Calculated properties

According to PBE+D3(BJ), Pt3S2Se4 (C2/m) (C2/m order with 39% unlike pairs) has a relative energy taking the C2/m atomic ordering with 50% unlike-species pairs as zero of -3.139 meV/atom.
At the DFT (PBEsol) level, CoNiSe2 (P-3m1) (at 2.5 GPa) shows a DOS within ~0.2 eV of E_F of 0.831 states/eV per atom and an avg. Fermi velocity v_F of 3.322 10⁵ m/s.
At the r2SCAN+D3(BJ) level, AlB7N8 (Fmm2) (at 1 GPa) shows a cell volume per atom of 9.1 Å^3/atom.
At the DFT (PBE) level, a sheet of HfMoN2Cl2 (remark: doubtful) shows an electron work function of 4.89 eV.
At the DFT (PBE) level, Al3N2P (P3m1) shows an enthalpy of formation of -0.80 eV/atom.
According to r2SCAN meta-GGA, Cd3HgZnSe5 (Cc) has a directionally averaged hole effective mass (harmonic mean) of 0.194 m_e and a relative energy taking the Cm atomic ordering with 33% unlike-species pairs as zero of -3.974 meV/atom.
According to WC, SbB2N3 (P3m1) (remark: doubtful: it includes the strain energy of another functional's geometry) has an enthalpy of formation of 0.01 eV/atom.
At the DFT (PBEsol) level, CoCuRh4O8 (F-43m) (-0.75% uniaxial strain along [001]) shows a cell volume per atom of 10.8 Å^3/atom.